Simulation summary

r2SCAN+rVV10 predicts that a surface O atom (bonded to Hf, and to Ti of the adsorbate; accepting an H bond from O; level with the adsorbate-free surface's top heavy atom) beside the adsorbed product of the step O-Ti(OiPr)3* + H2O → O-Ti(OH)(OiPr)2* + iPrOH (earlier: Ti(OiPr)4 binds at O-H and loses OiPr as iPrOH) on OH-terminated m-HfO2(-111) (terminal OH: 2.3 nm⁻², bridging OH: 2.3 nm⁻²) (adsorbed at an areal density of 0.76/nm²) (remark: the product may have lower forms) has a bond distance R(O–Hf) of 2.08 Å, a bond length between surface O and adsorbate Ti of 1.77 Å and a length of the hydrogen bond accepted from oxygen, measured between H and the acceptor of 1.99 Å.